First-principles data

When CuRh2Zn (space group I-4m2, #119) (on the lattice of IrRh2Zn) is calculated with r²SCAN, the total magnetic moment per atom is 0.28 μB per atom.

We ran PBEsol on LuOsH6 (space group R-3m) and found that its total magnetic moment per atom is 0.06 μB per atom.